## RuSi (Pm-3m, #221), 0.2 at.% Ru-rich
r2SCAN + dilute-defect thermodynamics results
remark: this method missed its lab check on diffusion in compounds
effective activation energy at 300 °C of diffusion by the Ru vacancy, formation plus migration: 5.13 eV
effective activation energy at 300 °C of diffusion by the Si vacancy, formation plus migration: 1.95 eV
effective activation energy at 300 °C of diffusion by the Ru antisite-vacancy pair, formation plus migration: 5.63 eV
effective activation energy at 300 °C of diffusion by the divacancy, formation plus migration: 3.82 eV